DFT results

When the reaction Cu(hfac)(cod)* → Cu(cod)* + hfac* on Al-terminated θ-CuAl2(001) precovered with 13.7 H per nm² (1.83 nm² cell, cod: 1,5-cyclooctadiene, hfac: hexafluoroacetylacetonate) is calculated with harmonic transition-state theory on rev-vdW-DF2 (remark: this method missed its lab check on clean surfaces' barriers; the barrier may be too high, as the path starts above the reactants' lowest state; the saddle has no imaginary mode on a rigid slab; the surface itself rearranges; the layer rearranges into a higher form than its reference, and a lower one may exist; may include a further rebuilding of the surface; any barrier to entering the layer is left out; may be too fast, as any rise to the separated fragments isn't counted), the log10 of the reaction probability per collision from the gas (300 °C, if the layer doesn't block it) is 0.0. We ran HSE06 on a threefold-coordinated N with a dangling bond (bonded to two Si and one Ga) near Si$_3$N$_4$/Al$_{0.25}$Ga$_{0.75}$N interfaces on polar Al$_{0.25}$Ga$_{0.75}$N faces (1.3 Å into the amorphous Si3N4 from interface 1, the metal face, (0001), of Al0.25Ga0.75N against Si3N4, Fermi level at the VBM of Al0.25Ga0.75N, against H2 molecules) (remark: one site in one model; the carrier is trapped on other atoms nearby; not checked against measurements) and found that its formation energy from the H-passivated site (charge 0) is 2.21 eV. When an additional O atom in a-Mo$_{36}$Si$_{18}$N$_{46}$ (in one cell, at the highest saddle of the easiest endless path, with nearby atoms Mo 1.91, Mo 1.98, Mo 2.03, Mo 2.04 Å away) is calculated with r²SCAN (remark: a learned potential made the glass), the Bader charge of O is -1.18 e, the rough partial volume of O is 13.9 Å³, the change in the cell's magnetic moment on adding O is 0.71 μB and the largest displacement of a host atom (one of N) is 0.78 Å. When Ta at the Σ5 (310)[001] symmetric tilt grain boundary in fcc Ir (one solute atom per 0.94 nm²) is calculated with RPBE (remark: only its sign in r2SCAN was checked against measurements), the Rice-Wang change in the work of separation per solute atom (negative if embrittling) (solute at its most stable site on either fracture surface) is 0.03 eV. When the band of the antisymmetric C-H stretch of CH2 bonded to C and N (one mode per cell) at the reacting site after the step O-H* + Hf(NEt2)4 → O-Hf(NEt2)3* + HNEt2 on OH-terminated α-cristobalite SiO$_2$(101) with 4.9 single Si-OH groups per nm² (1.6 nm² cell) is calculated with PBEsol (remark: not checked against measurements; the product may have lower forms; rough, from few k-points), the infrared intensity (per cell, summed over both in-plane directions) is 9.6 km/mol. We ran HSE06 ΔSCF on r2SCAN+rVV10 geometries on a Cl atom (bonded to Si; accepting an H bond from O) of intact adsorbed SiMeCl3 on amorphous HfO2 with 6.7 OH per nm² (coverage 0.84 per nm²) (remark: its lab check passed, but had no case like this; one small patch, and a learned potential made the glass; at best metastable, as a reacted form is lower; a bond of the surface opens) and found that its core-level Cl 2p3/2 binding energy (from the vacuum level of the adsorbate-free surface, calibrated to one measured line) is 204.35 eV. When the removal of one surface atom as SiS(g) on 4H-SiC(11$\bar{2}$0), clean before adsorbing 3.7 S nm⁻² (1.07 nm² cell) is calculated with RPBE//r2SCAN+rVV10 (remark: not checked against measurements; an upper bound), the removal energy (at the easiest site found, with any ligands taken from the surface) is 4.56 eV. When an O atom (bonded to 3 Zn; 3.31 Å from the defect) at an O vacancy with one H 3.6 Å away (charge -1; as H on metal; the missing O was bonded to 1 In, 2 Ga and 1 Zn; the metals nearest to the vacant site are Ga at 1.3 Å, In at 1.7 Å, Zn at 2.7 Å, Ga at 3.1 Å and Zn at 3.3 Å) in amorphous oxide with a metal composition of In:Ga:Zn = 2:1:3 is calculated with r²SCAN (remark: not checked against measurements; a learned potential made the glass; metals trap two of the electrons, and in HSE06 such forms are almost never as stable as charge +1; without the cell's charged background, about 0.2 eV higher per unit of positive charge; with the core hole its sign may differ), the initial-state O 1s binding-energy shift (relative to its element's mean in the defect-free film) is -0.39 eV and the initial-state O 1s binding-energy shift (relative to the same atom without the defect) is -0.23 eV. When an In atom (bonded to 6 O; 3.95 Å from the defect) at interstitial H (charge -1; as a hydroxyl; nearest metals In at 2.6 Å, In at 2.7 Å, In at 2.7 Å, In at 2.8 Å and In at 2.9 Å) in a-In$_2$O$_3$ is calculated with HSE06 on r2SCAN geometries (remark: such values missed their lab check, which had only other elements; a learned potential made the glass; it may ionize in a larger cell; metals trap two of the electrons, and in HSE06 such forms are almost never as stable as charge +1; includes a lasting rearrangement of the glass), the quadrupole coupling C_Q of ¹¹⁵In is -134 MHz. We ran RPBE//rev-vdW-DF2 on Si$_2$H$_6$ decomposition (Si$_2$H$_6$* → 2 SiH$_3$*) on Si-terminated NiSi$_2$(111) predosed with 1.7 PF$_3$ per nm² (1.15 nm² cell) (remark: not checked against measurements; an adsorbed state may be short-lived) and found that its reaction energy (each species adsorbed separately) is -1.08 eV. When cleavage through a sheet of interstitial H in the (111) plane of Rh [Fm-3m] (15.99 H per nm² or 1 per primitive cell of the plane, neutral cell, cut between atomic planes 2.19 Å apart) is calculated with PBEsol on rescaled r2SCAN geometries (remark: not checked against measurements), the relaxed work of separation (both faces together) is 3.02 J/m². When a normal As-As bond with 2 extra H atoms near the Al$_2$O$_3$/GaAs(001) interface with As termination (1.0 Å into the GaAs from interface 1, the upper As-terminated (001) face of GaAs against Al2O3) is calculated with r²SCAN (remark: one site in one model; not checked against measurements), the binding energy (positive if bound) relative to 2 separate atoms of interstitial H 7.3 Å into the GaAs (Fermi level at the VBM of GaAs) is 1.76 eV, the binding energy (positive if bound) relative to 2 separate atoms of interstitial H 7.3 Å into the GaAs (Fermi level at mid-gap of GaAs) is 2.61 eV and the binding energy (positive if bound) relative to 2 separate atoms of interstitial H 7.3 Å into the GaAs (Fermi level at the CBM of GaAs) is 2.51 eV. We ran r2SCAN+rVV10 on a C atom (in C8H26N4Zr; bonded to 3 H and N; one of 8 alike) of reacted Zr(NMe2)4 (turned into C8H26N4Zr (with H2 from the slab, on O)) on hydroxylated anatase TiO$_2$(001) at a terminal OH coverage of 4.7 nm⁻² (coverage 0.78 per nm²) (remark: the real surface's full reconstruction is left out; other products may be lower) and found that its bond length C-H is 1.09 Å, its bond length C-N is 1.48 Å and its height above the adsorbate-free surface's top heavy atom is 2.6 Å. When selenium-doped AlSb (F-43m) with a dopant concentration of 5.4×10²⁰ atoms/cm³ (3.12% of the antimony replaced) (periodic array of neutral dopants, at the undoped r2SCAN+rVV10 lattice, no spin-orbit coupling) is calculated with HSE06 on r2SCAN geometries (remark: not checked against measurements; its carriers are neither clearly free nor bound), the energy of the conduction valley at L relative to the band edge (undoped host) is 0.191 eV and the energy of the conduction valley at Γ relative to the band edge (undoped host) is 0.527 eV. We ran r²SCAN on calcium-doped GaSb (F-43m) with a dopant concentration of 5.5×10²⁰ atoms/cm³ (3.12% of the gallium replaced) (periodic array of neutral dopants, at the undoped r2SCAN+rVV10 lattice, site symmetry 3m, no spin-orbit coupling) (remark: not checked against measurements; another form is close in energy, and other methods may prefer it) and found that its shift of the valence band edge on doping (aligned at the host's cores) is 0.112 eV, its spectral weight kept by the valence band edge is 89 %, its share of the valence band edge on Ca is 0.6 %, its shift of the conduction band edge on doping (aligned at the host's cores) is 0.092 eV, its spectral weight kept by the conduction band edge is 88 % and its share of the conduction band edge on Ca is 0.1 %. When a perovskite-type BaTiO$_3$/CaTiO$_3$ superlattice with (111) interfaces (2 and 2 cation planes in turn, stress-free, space group R3, pseudocubic axes a ≤ b ≤ c) is calculated with PBEsol on r2SCAN+rVV10 geometries (remark: not checked against measurements), the mean Born effective charge of Ti along a is 6.46 e, the mean Born effective charge of Ti along b is 6.46 e, the mean Born effective charge of Ti along c is 6.46 e, the mean Born effective charge of O along a is -3.04 e, the mean Born effective charge of O along b is -3.04 e and the mean Born effective charge of O along c is -3.04 e.